Calculated properties

Formula  Symmetry  Functional  Result
chromium(III) tetraphosphate (Cr₂P₄O₁₃)  P2₁/c  r²SCAN+U  elastic tensor component C44 55.3 GPa; elastic tensor component C55 50.3 GPa; elastic tensor component C66 88.8 GPa; elastic tensor component C15 15.2 GPa; elastic tensor component C25 -1.8 GPa; elastic tensor component C35 8.1 GPa
Ag₄La₃O₂P₄  I4/mmm  r²SCAN  real permittivity ε′ at 633 nm 11; optical dielectric constant (imaginary part, 633 nm) 8.3
Sc4MgHf  P4/mmm  r²SCAN  bulk modulus 60 GPa
IrLa₂O₅  I4/m  r²SCAN  lanthanum 5d occupation number per atom 1.1; VBM-referenced center of mass of the occupied La 5d partial DOS -3.43 eV; lanthanum 4f occupation number per atom 0.2; VBM-referenced center of mass of the occupied La 4f partial DOS -2.33 eV; iridium 5d occupation number per atom 6.6; VBM-referenced center of mass of the occupied Ir 5d partial DOS -4.18 eV